crystal  symmetry  theory  result
Cr2Ti3GeO11  P-1  r2SCAN+U  net magnetic moment 0.00 μB/atom
monoclinic HgAsO2  P21/c  r2SCAN+rVV10  shear modulus 12 GPa; Young's modulus 32 GPa